When a GaPtZr(10-11) slab [P-62c] is calculated with r2SCAN, the surface energy is 1.9 J/m².